Relaxed structures from a DFT study of an SnS-type monolayer of SnSe; at +4% strain along the armchair axis with the other axis held

They can include metastable forms, forms that only their symmetry keeps from distorting, and reference structures, such as a clean host or a free molecule. Many lattices were held, and may come from another functional.

A free-standing sheet (2 Se and 2 Sn atoms), relaxed in r2SCAN+rVV10:
4
Lattice="4.6606 0 0 0 4.1758 0 0 0 17" pbc="T T F"
Se 1.235 0 6.811
Sn 2.758 2.088 7.752
Sn 4.655 0 9.248
Se 1.518 2.088 10.189

A free-standing sheet (2 Se and 2 Sn atoms), relaxed in r2SCAN:
4
Lattice="4.7929 0 0 0 4.158 0 0 0 17" pbc="T T F"
Se 1.29 0 6.816
Sn 2.818 2.079 7.774
Sn 0.013 0 9.226
Se 1.541 2.079 10.184

A free-standing sheet (2 Se and 2 Sn atoms), relaxed in PBEsol:
4
Lattice="4.4059 0 0 0 4.2372 0 0 0 17" pbc="T T F"
Se 1.108 0 6.809
Sn 2.641 2.119 7.682
Sn 4.367 0 9.318
Se 1.495 2.119 10.191

A free-standing sheet (2 Se and 2 Sn atoms), relaxed in LDA:
4
Lattice="4.3653 0 0 0 4.1981 0 0 0 17" pbc="T T F"
Se 1.086 0 6.83
Sn 2.63 2.099 7.672
Sn 4.314 0 9.328
Se 1.492 2.099 10.17
